Simulation summary

When the (10-11) surface of SrLa2 in P-3m1 (18.6 Å film) is calculated with DFT (PBEsol), the E_surf is 0.65 J/m^2.
When a neutral N interstitial in In4AlN2As3 in P1 (30-atom cell) is calculated with hybrid DFT (HSE06), the electronic DOS in a window of about ±0.4 eV centered on the Fermi energy is 0.152 states/eV per atom.
When a NpPd3(0001) slab in P6_3/mmc (7.1 Å thick) is calculated with DFT (LDA), the WF is 4.28 eV.
We ran DFT (PBEsol) on the (100) surface of Pd2In in Pnma (11.3 Å film) and found that its WF is 4.39 eV.
When chlorine incorporated on the oxygen sublattice (Cl_O) (site 2 of 3) in MgO in Ibam (substitution level 1/24) is calculated with hybrid DFT (HSE06), the theoretical widest DOS gap near the Fermi level E_F is 4.402 eV and the theoretical gap between the highest occupied and lowest unoccupied levels is 0.000 eV. When undoped MgO (rocksalt, Fm-3m) is measured, the band gap is 7.5 eV (direct).
We ran hybrid DFT (HSE06) on phosphorus incorporated on the selenium sublattice (P_Se) in SrLaAsSe in R3m (substitution level 1/7) (remark: doubtful: it includes the strain energy of another functional's geometry) and found that its energy of substitution is 2.96 eV.
We ran hybrid DFT (HSE06) on Ta2NbWIr in Fmm2 and found that its theoretical band gap is 0.00 eV.
When a neutral vacancy on the silicon sublattice (V_Si) (next to 6 Cu, 2 Hf and 1 Ti) in Hf2TiCu4Si4 in C2/m (cell size N_atoms = 33) is calculated with hybrid DFT (HSE06), the electronic DOS in a window of about ±0.4 eV centered on the Fermi energy is 0.344 states/eV per atom.
When a two-dimensional structure of BSe in Fmm2 (2 layers thick) is calculated with rVV10 (remark: doubtful), the electron effective mass is 0.33 m_e.
We ran r2SCAN+SOC on BaSrSi in F-43m (remark: doubtful: it includes the strain energy of another functional's geometry) and found that its ΔE_f is -0.43 eV atom⁻¹.
When the (100) surface of RhPtNi2 in I-4m2 (3.6 Å film) is calculated with TASK, the WF is 4.68 eV.
When a Ba2IrO4(100) slab in I4/mmm (10.0 Å thick) is calculated with hybrid DFT (HSE06) (remark: doubtful: it includes the strain energy of another functional's geometry), the E_surf is 0.96 J/m^2.